Neutral N(i) in NbHf6C7 (space group R-3m, #166) (relative to the pure elements, supercell of 42 atoms) was studied in DFT (PBEsol), where its energy of formation equals 2.9 eV.
Al substituting for Ga in V2GaC (space group P63/mmc) (1 in 8) was studied in GAM, where its DOS near E_F (about ±0.4 eV) equals 0.556 states/eV per atom.
Bi(Ge) (site 7 of 7) in SnSi6Ge7 (space group Cm, #8) (on 1 of 21 sublattice sites) was studied in MS-PBEl (remark: doubtful: it includes the strain energy of another functional's geometry), where its energy of substitution equals 1.8 eV.
VTi2Ge2 (space group P4/mbm, #127) was studied in HISS, where its DOS near E_F (about ±0.4 eV) equals 0.393 states/eV per atom.
Within vdW-DF2, neutral Mo(Ta) (site 1 of 2) in Mo5Ta3 (space group Cmmm, #65) (supercell size: 32 atoms) is found to have a DOS near E_F (about ±0.4 eV) of 0.570 states/eV per atom.
InNiCoSb (space group P2_1, #4) was studied in MACE-MPA-0 (machine-learned potential), where its G_Hill equals 20.23 GPa, its VRH-averaged elastic modulus E equals 57.16 GPa, its ν_VRH equals 0.412, its longitudinal sound velocity v_l (polycrystalline) equals 3.867 km s⁻¹, its transverse elastic wave velocity in the polycrystal equals 1.492 km s⁻¹ and its θ_D from elastic constants equals 199.2 K.
Within N12, a (0 1 0)-oriented surface of CdGePAs (space group Cc, #9) (16.5 Å thick) (remark: doubtful: it includes the strain energy of another functional's geometry) is found to have an E_surf of 0.5 J/m².
Zn2Pd3O8 (space group C2/m, #12) was studied in r²SCANh, where its calculated largest spacing between adjacent energy levels near the Fermi level equals 2.104 eV and its calculated electronic gap between occupied and empty levels equals 2.104 eV.